Calculated properties

At the optB88-vdW//rev-vdW-DF2 level, the reaction Ru(C6H6)(chd)* + O* → Ru(cyclo[CCHCHCHCHCH])(chd)* + OH* on Ru(10-15) (chd: 1,3-cyclohexadiene) (remark: this method puts whole depositions too far uphill) shows a ΔE of reaction with adsorbates at infinite separation of -1.58 eV.
At the RPBE//rev-vdW-DF2 level, CH2CH(CH2)O* dissociation to CH2CHCH2* + O* at the (110) surface of molybdenum (remark: not checked against measurements) shows a ΔE of reaction with adsorbates at infinite separation of -1.95 eV.